Computed values

Compound	System	Theory	Remark	Result
missing O atom near the interface of amorphous Al2O3 with amorphous InGa3Zn2O8	3-coordinated site (all Al) in amorphous Al2O3, 1.2 Å away from interface 2	HISS	one site in one model; one charge is only metastable; a nearby site is lower; a lower state of another sort isn't counted; not converged with the cell's size; a lower structure may be missing; the same calculation in HSE06 missed its lab check	trap energy ET − EV for the +2/0 transition, with respect to the a-InGa3Zn2O8 valence band 4.96 eV
the gas-phase dissociation NbOCl → NbO + Cl	-	PBE0-D3(BJ)//ωB97X-D3(BJ)	not checked against measurements	bond dissociation energy (BDE) at 0 K 4.41 eV
silicon (Si)	Au(Si), charge +1, spin 1, about Cs symmetry, nucleus: Si with 4 Si at 2.35 to 2.36 Å, 5.95 Å from the atom with the most spin, mean of 2 alike	DD-PBE0 on HSE06 geometries	the ground state is unsure	∫(ρ↑ − ρ↓) dV over the atom's Voronoi cell 0.029 electrons
OH-terminated amorphous Al2O3 (7.2 OH nm⁻²)	reaction O-H* + AlMe2(OiPr) → O-AlMe2* + iPrOH (AlMe2(OiPr) = isopropoxodimethylaluminium) at a full inhibitor layer of aniline (bound by aniline + OH* → C6H6N* + H2O; 4.5 per nm²), less one molecule per cell,, 1.11 nm² supercell, gas pressure 10 Pa	transition-state theory on HSE06-D3(BJ)//r²SCAN+rVV10	not checked against measurements; an unconfirmed saddle; one patch of a glass that a learned potential made; the slab has a lower form; with estimated vibrations	log10(r_net / s⁻¹) per site at 150 °C, competing reactions neglected -4.3; log10(r_net / s⁻¹) per site at 250 °C, competing reactions neglected -4.6; log10(r_net / s⁻¹) per site at 350 °C, competing reactions neglected -4.8